DFT results

When Zn substituting for Ga in tetragonal Ag2GaBO4 (I-4, No. 82) (1 in 5) is calculated with PBEsol, the cell spin magnetic moment is 0.978 μ_B and the maximum local spin moment is 0.068 μ_B.
We ran HSE06+D3(BJ) on Ge substituting for N in CuH6N2Br (C2/c) (1 in 12) (remark: doubtful) and found that its cell spin magnetic moment is 0.000 μ_B and its maximum local spin moment is 0.000 μ_B.
When In substituting for Cd in tetragonal Mg2Cd2ZnTe5 (I-4m2, No. 119) (25% In) is calculated with optB86b-vdW+U (remark: doubtful), the cell spin magnetic moment is 0.255 μ_B and the maximum local spin moment is 0.055 μ_B.
We ran r2SCAN+rVV10 on Pb substituting for Ta (next to 4 N and 2 O) in monoclinic TaNO (C2/m, No. 12) (1 in 16) and found that its cell spin magnetic moment is 1 μ_B and its maximum local spin moment is 0.597 μ_B.